{"formula": "cubic dititanium carbide", "xc": "WC", "density of states within about 0.4 eV of the Fermi level [states/eV per atom]": 0.540}